DFT results

formula, symmetry, system, functional, remark, result
Cd3 S5 Se3 Zn5, Cm, "neutral interstitial Cu atom (Cu_i), 32-atom cell, from the pure elements", PBEsol+D3(BJ), doubtful: it includes the strain energy of another functional's geometry, formation energy 2.22 eV
MgBeC, F-43m, -, AFQMC, -, cohesive energy 4.056 eV/atom
gold bismuth sulfide (Au5BiS4), P-1, -, mBEEF, doubtful: it includes the strain energy of another functional's geometry, formation energy -0.08 eV per atom
SnPtS4, P-3m1, "Se substituting for S (site 1 of 4), 1 in 24", vdW-DF-cx, doubtful: it includes the strain energy of another functional's geometry, substitution energy 0.39 eV
Ag2In3Sn2, C2/m, "(110) surface, 8.4 Å film", HSE06, doubtful: it includes the strain energy of another functional's geometry, surface energy 0.35 J/m²
HfCoPdIn, F-43m, -, TM, -, density of states within about 0.4 eV of the Fermi level 0.509 states/eV per atom; largest spin moment on one atom 1.390 μB
AgCd2AlS4, I-42m, -, r2SCAN, -, formation energy -0.88 eV per atom
manganese boride (MnB), Cmcm, "(001)-oriented surface, 8.8 Å film", HSE06, -, work function 4.42 eV
intermetallic RuPt5, P4/mmm, -, SevenNet-l3i5 (machine-learned potential), -, volume 15.5 Å³ per atom
intermetallic Mg2Co3Ga, P6_3/mmc, "(10-10)-oriented surface, 4.2 Å film", PBEsol, -, calculated band gap 0.00 eV
titanium platinum silicide (TiPtSi), P6_3mc, "neutral Pt antisite on the Si site (Pt_Si), 36-atom cell", PBEsol, -, density of states within about 0.4 eV of the Fermi level 0.533 states/eV per atom
Ta5W4, I4/mmm, -, EAM (force field), without LO-TO splitting, highest zone-center phonon 179 cm⁻¹
intermetallic Nb2Sn3, Cmce, "(010)-oriented surface, 10.1 Å film", PBEsol, -, work function 4.73 eV
YCoGe2, Cmcm, "(100) surface, 8.2 Å film", SG4, doubtful: it includes the strain energy of another functional's geometry, surface energy 1.57 J/m²
barium magnesium ruthenium oxide (Ba2MgRuO6), Fm-3m, "Mo replacing Ru (Mo_Ru), 1 in 4", PBEsol, not the ground state, substitution energy -5.01 eV
C2 Se1 Sn1 Zr4, P-6m2, "(11-20)-oriented surface, 5.1 Å film", HSE06, -, calculated band gap 0.00 eV
intermetallic SrCa2Al, P4/mmm, "(110)-oriented surface, 8.0 Å film", r2SCAN, -, surface energy 0.51 J/m²
AlB2-type HfB2, P6/mmm, "Br replacing B (Br_B), 1 in 16", PBEsol, -, substitution energy 9.81 eV
intermetallic Mg2AuAg, Fm-3m, "(110)-oriented surface, 13.9 Å film", HSEsol, -, density of states within about 0.2 eV of the Fermi level 0.285 states/eV per atom
CrRh2, -, "(010) film, about 14 Å thick ({10-10} on the underlying hexagonal axes), with Ir for the outermost Rh", PBEsol, -, density of states within about 0.2 eV of the Fermi level 1.257 states/eV per atom
Sr2PdCu3Sn4, C222, "Ca substituting for Sr, 1 in 6", vdW-DF2, -, density of states within about 0.4 eV of the Fermi level 0.446 states/eV per atom
ordered Mg0.8Zn0.2Rh, P4/mmm, -, r2SCAN, -, lattice constant a 3.071 Å; lattice constant c 15.34 Å
lead tin sulfide (PbSnS2), C2/m, "neutral Pb antisite on the S site (Pb_S) (site 4 of 4), 48-atom cell, from the pure elements", optB88-vdW, doubtful: it includes the strain energy of another functional's geometry, formation energy 3.28 eV
Sb3 Sn4 Te1, Cmmm, "neutral Sb vacancy defect (Vac_Sb) (site 1 of 2), 32-atom cell", LDA, -, density of states within about 0.4 eV of the Fermi level 0.464 states/eV per atom